reaction 2 Ni(EtCp)2(g) + SiH2I2(g) → Ni2Si(s) + 4 cyclo[C(CHCH3)CHCHCHCH](g) + 3 H2(g) + I2(g) by ωB97M(2) with measured sublimation enthalpies and rev-vdW-DF2's formation energy of the solid (remark: the same calculation in ωB97M-V missed its lab check) -> reaction enthalpy at 298 K 4.65 eV
unpassivated (110) face of rutile-structured SnO2, ordered monolayer of the thiol C11H24OS (R-SH → RS* + H*, R = 11-hydroxyundecyl, H* on a surface anion), molecular coverage 2.33 nm⁻², 1 per periodic cell by rev-vdW-DF2 (remark: this kind of calculation missed its lab check; sensitive to the slab's thickness) -> monolayer thickness (from the uncoated surface's top atom to the molecules', not counting H) 7.3 Å
bare β-Ga2O3(010), ordered monolayer of the sulfonic acid C12H26O3S (R-SO3H → RSO3* + H*, R = dodecyl, H* on a surface anion), 4.37 molecules per nm², 3 per cell by BEEF-vdW on rev-vdW-DF2 geometries (remark: not checked against measurements; the uncoated surface has a lower, rebuilt form) -> reaction energy per molecule (from the uncoated surface and the gas, negative if favourable) -3.03 eV
GaAs, As on the Ga site complexed with a N substitutional on As, energetically preferred configuration in each charge state by r2SCAN -> lowest principal value of the elastic dipole (positive if it expands the crystal) (charge 0) -13.8 eV, middle principal value of the elastic dipole (positive if it expands the crystal) (charge 0) -13.8 eV, highest principal value of the elastic dipole (positive if it expands the crystal) (charge 0) 4.5 eV
amorphous gallium-zinc oxide (2:1 Ga:Zn), O atom (neighbours Ga at 1.76 Å (which has 4 O), Ga at 1.77 Å (4 O); 3.58 Å from the defect) at an O vacancy (charge +2; the missing O was bonded to 3 Ga and 1 Zn; nearest metals Ga at 2.4 Å, Ga at 2.4 Å, Ga at 2.5 Å, Zn at 2.7 Å and Zn at 3.0 Å), convolved with a 1 eV broadening function, energies calibrated on the observed peak of ZnO by r2SCAN with half a core hole (remark: not checked against measurements; a learned potential made the glass; includes a lasting rearrangement of the glass) -> peak cross-section of the O K-edge absorption (1st of 3 peaks) 0.87 Mb, peak cross-section of the O K-edge absorption (2nd of 3 peaks) 1.10 Mb, peak cross-section of the O K-edge absorption (3rd of 3 peaks) 0.53 Mb
AlAs, Be substitutional on Al complexed with a Be substitutional on Al, energetically preferred configuration in each charge state by HSE06 (remark: not checked against measurements) -> change in formation energy at a hydrostatic volume change of -1.5% (charge 0) -98 meV, change in formation energy at a hydrostatic volume change of +1.5% (charge 0) 87 meV, change in formation energy at -2% biaxial strain in the (001) plane in the most favourable orientation (charge 0) -354 meV, change in formation energy at +2% biaxial strain in the (001) plane in the most favourable orientation (charge 0) 9 meV, change in formation energy at -1% strain under uniaxial stress along [110] in the most favourable orientation (charge 0) -125 meV, change in formation energy at +1% strain under uniaxial stress along [110] in the most favourable orientation (charge 0) -30 meV
beta-Si3N4, Al substitutional on Si complexed with the N vacancy, on N bonded to 3 Si at 1.73 Å on average, magnetization 0 μB per cell at charge +2 and 1 μB per cell at charge +1 by r2SCAN (remark: a lower electronic state was found; one charge is never the lowest (negative U); the carrier changes its orbital on the way; from an extrapolated curve; such barriers missed their lab check, and real ones can be far lower) -> classical capture barrier from the configuration-coordinate curves (electron capture at charge +2) 0.60 eV
CH3OH* → CH2OH* + H* step on Al-terminated D0₂₃-ZrAl3(110) by rev-vdW-DF2 (remark: not checked against measurements) -> reaction energy (each species adsorbed separately) -0.09 eV